According to LC-ωPBE-D3(BJ)/SMD//B3LYP-D4 with no outer waters, the complexation reaction [TiO(C3H2O4)(H2O)3] + C3H4O4 ⇌ [Ti(C3H3O4)2(OH)2(H2O)] + H2O in aqueous medium (ligand, in any protonation state: malonate) (remark: not checked against measurements, and ωB97M-V/SMD's mean absolute error on binding constants is 8.1 log units) has a decimal logarithm of the equilibrium constant K at 25 °C of -0.1.
At the PBEsol at r2SCAN's lattice level, the H_i-C_O associate in alpha-quartz silicon(IV) oxide (P3221, #154) (charge -1, C1 symmetry, local vibrational mode: the 2nd highest of 2, a bend or wag of H across its bond to C, in a phonon gap) (remark: its lab check passed, but had no case like this) shows a vibrational frequency in the harmonic approximation of 894 cm^-1.
According to PBE0-D3(BJ)//ωB97X-D3(BJ), the reaction Ni(NH2)(g) + e⁻ → Ni⁻(g) + NH2(g) (remark: not checked against measurements; the double hybrid and the other functionals disagree) has a thermochemical reaction threshold ΔE(0 K) of 1.64 eV.
According to optB88-vdW//rev-vdW-DF2, chd adsorbed on Ru(0001) precovered with 1.9 (EtCp) per nm² (1.59 nm² cell, chd: 1,3-cyclohexadiene) (remark: the same calculation in rev-vdW-DF2 missed its lab check on clean surfaces; the clean surface's cell may differ in width) has a change in adsorption energy relative to the clean surface (positive = weaker binding) of 0.22 eV.
According to LAK on r2SCAN geometries, an O atom (bonded to 3 Ga; 3.12 Å from the defect) at an O vacancy holding one H (charge +1; as H on metal; the missing O was bonded to 4 Ga; nearest metals Ga at 1.8 Å, Ga at 2.1 Å, Ga at 2.2 Å, Ga at 2.3 Å and Ga at 3.4 Å) in amorphous form of Ga2O3 (remark: such values missed their lab check; a learned potential made the glass) has a ¹⁷O quadrupolar coupling constant C_Q of 4.72 MHz.
At the PBE0-D3(BJ)/SMD//B3LYP-D4 level, the aqueous oxidation of the Si-H bond of Si-H at a corner of a ten-atom cage cut from silicon and capped with H, as on a (111) face (a cluster model of silicon) by H2O2 (stepwise oxidative pathway, 1 M etchant, 3 added explicit waters) (remark: this method missed its lab check; the change with temperature is unreliable) shows a log10 of the Eyring rate constant per bond (s⁻¹) at 80 °C and 1 M etchant of -8.3.
According to optB88-vdW//rev-vdW-DF2, splitting of CCHCHCHCCHO* into co-products CCHCHCHC* and HCO* on the (211) face of iridium (remark: not checked against measurements) has a ΔrE for separately adsorbed species of -0.64 eV.
At the ωB97M-V/SMD//B3LYP-D4 with 12 explicit outer waters and a learned potential's vibrations level, the aqueous conversion of [Hf(C6H5O7)(OH)2(H2O)2]⁻ (capped trigonal prismatic, singlet, ligand bound by 1 alcohol O and 2 carboxyl O, protonated at carboxyl O) to [Hf(C6H5O7)(OH)2(H2O)3]⁻ (dodecahedral, singlet, ligand bound by 1 alcohol O and 2 carboxyl O, protonated at carboxyl O) (balanced by liquid water; ligand, in any protonation state: citrate) (remark: not checked against measurements; unsure by about 10 kJ/mol) shows a ΔG° at 25 °C of 4.0 kJ mol⁻¹.